Simulation summary

* Au₃O₄ (gold oxide) in P2₁/c, palladium substituting for gold (Pd_Au) (site 2 of 2), substituted fraction x = 1/12: r2SCAN DOS within ~0.4 eV of E_F 0.333 states/eV per atom
* In₂Sb₄Te₉ in Cm, two-dimensional crystal, 1-layer: vdW-DF (remark: doubtful) E_vac − E_CBM 4.5 eV
* YPtNi in P-62m, (10-10) surface, 17.6 Å film: r2SCAN+rVV10 (remark: doubtful: it includes the strain energy of another functional's geometry) specific surface energy 1.9 J m⁻²
* BaCoO₃ (barium cobalt oxide) in R3̄m, neutral oxygen interstitial (Oᵢ), 30-atom simulation cell: r2SCAN max. displacement of host atoms 0.723 Å
* TiMoSi (titanium molybdenum silicide) in P31m, niobium substituting for titanium (Nb_Ti), substituted fraction x = 1/9: PBEsol substitution energy E_sub 0.1 eV
* ordered Cd₀.₄Zn₀.₆S (010) in Cm, 5.8 Å thick layer: HISS valence band maximum below the vacuum level 6.9 eV
* Sc₄Fe₂SiGe₃ in Cm: HISS net spin moment 0.5 Bohr magnetons per atom
* CrRbC₂O₆ in R3̄: HSE06 computed largest energy gap near the Fermi level 4.697 eV, computed highest occupied to lowest unoccupied eigenvalue gap 4.697 eV, maximum spin magnetic moment on a single atom 2.627 Bohr magnetons